{"compound": "Sr4InSnN2", "space_group": "Amm2", "method": "r2SCAN+rVV10", "CIE L*": 69, "a* value": 5, "CIELAB b* (+ yellow, − blue)": 0.00, "C* value in CIELAB color space": 5}
{"compound": "tetragonal Ni4Ga3Al", "space_group": "P4/mmm, No. 123", "method": "r²SCAN", "CIE L*": 71, "a* value": -7, "CIELAB b* (+ yellow, − blue)": -2, "C* value in CIELAB color space": 8}
{"compound": "AlB2-type BaGa2", "space_group": "P6/mmm, No. 191", "method": "r²SCAN", "CIE L*": 61, "a* value": 5, "CIELAB b* (+ yellow, − blue)": -18, "C* value in CIELAB color space": 18}
{"compound": "cubic SrSi2", "space_group": "P4332, No. 212", "method": "r²SCAN", "CIE L*": 77, "a* value": 0.00, "CIELAB b* (+ yellow, − blue)": 0.00, "C* value in CIELAB color space": 0.00}
{"compound": "hexagonal Nb4InGeC2", "space_group": "P-6m2, No. 187", "method": "r²SCAN", "CIE L*": 75, "a* value": 0.00, "CIELAB b* (+ yellow, − blue)": -2, "C* value in CIELAB color space": 2}
{"compound": "hexagonal Sc4PbC2Bi", "space_group": "P-6m2, No. 187", "method": "r²SCAN", "CIE L*": 77, "a* value": 1, "CIELAB b* (+ yellow, − blue)": 8, "C* value in CIELAB color space": 8}
{"compound": "Y4IrAu3", "space_group": "P4/mmm", "method": "r²SCAN", "CIE L*": 68, "a* value": 7, "CIELAB b* (+ yellow, − blue)": 7, "C* value in CIELAB color space": 10}
{"compound": "orthorhombic Mg2Ni2Zn", "space_group": "Immm, No. 71", "method": "r²SCAN", "CIE L*": 81, "a* value": -2, "CIELAB b* (+ yellow, − blue)": 8, "C* value in CIELAB color space": 8}